CaNpIr₃In intermetallic in P3̄m1, trigonal by r2SCAN meta-GGA -> mass per unit volume 13.92 g/cm^3, cohesive energy per atom 5.56 eV atom⁻¹, N(E_F) 0.868 per eV per atom
HoCu₄Pb intermetallic in F4̄3m, cubic by r2SCAN meta-GGA (remark: 4f levels left out) -> computed band gap 0.00 eV
Sr₂Ca intermetallic in P3̄m1, trigonal by linear response in PBEsol -> total EPC strength 0.26
Cs6GaSb3 in P21/m by DFT (PBE) -> E_form -0.43 eV atom⁻¹